Calculated properties

Crystal	System	Method	Remark	Activation barrier relative to the adsorbed state [eV]	Apparent activation energy relative to the separated reactants [eV]	Final-state energy with products adsorbed, relative to reactants at infinite separation [eV]	Reaction energy to the fully separated products, referenced to the separated reactants [eV]	Product desorption energy [eV]
amorphous Ta2O5 with 4.7 OH/nm²	reaction C2H3O2* + H2 → AcOH + H* at a full inhibitor layer of acetic acid (bound by AcOH + OH* → C2H3O2* + H2O; 3.9 per nm²), 1.27 nm² cell	r2SCAN+rVV10	this method missed its lab check on layers' densities and losses; one patch of a glass that a learned potential made; the reference surface relaxed to a lower form; the slab has a lower form	0.80	0.72	0.71	1.92	1.21